## Hg2TeO5 (Pna21, orthorhombic), wavelength: 248, thickness: 2000, diameter: 50, bias: 3, gap: HSE06, bands: semilocal, electron mobility: 100, permittivity: 15
HSE06, with r2SCAN's spin-orbit correction results
remark: with an input set by hand
theoretical photodiode band gap: 1.85 eV